DFT results

(110) ZrTl₄Te₄ surface (C2/m, #12), t_film = 16.2 Å; LDA; EA 3.96 eV
InPt₂Sr₂ (C2/c, #15); r2SCAN+SOC (remark: doubtful: it includes the strain energy of another functional's geometry); ΔH_f -0.88 eV/atom
FeOsP₂ (Pmc2₁, #26); PBEsol+DMFT; calculated bandgap energy 0.00 eV
NaO₃Cl (P2₁3, #198), Li substituting for Na, sublattice concentration 1/8; r2SCAN; lattice parameter a 6.490 Å; mean distance between the dopant and its 6 nearest neighbours 2.271 Å; atomic volume change ΔΩ/Ω_0 -2.232 %
ZnCd₄S₄Se (Imm2, #44); HSE06; volume 24.9 Å3/atom
TaW5Mo4 (P4/mmm), (110) surface, 6.7 Å film; PBEsol; work function Φ 4.85 eV
(101̄0) Cu₂AgPd₃ surface (P3̄m1, #164), t_film = 7.1 Å; LDA; density of states within about 0.2 eV of the Fermi energy 0.688 states/eV per atom
(101̄0) HfK₂H₆ surface (P6̄2m, #189), t_film = 16.3 Å; PBEsol; ionization energy 3.95 eV
Rh₂BaF₁₂ (P1̄, #2), nanosheet, 1 ML; r2SCAN; largest atomic spin magnetic moment 1.064 μ_B
AuPdYMg (F4̄3m, #216); PET-OMAD-S (machine-learned potential); volume 19.2 Å3/atom
(010) VNaCs₂O₄ surface (P2₁/m, #11), t_film = 15.3 Å; r2SCAN; calculated bandgap energy 4.01 eV
TaTiGe (I4/mmm, #139); r2SCAN+SOC; density of states within about 0.4 eV of the Fermi energy 0.578 states/eV per atom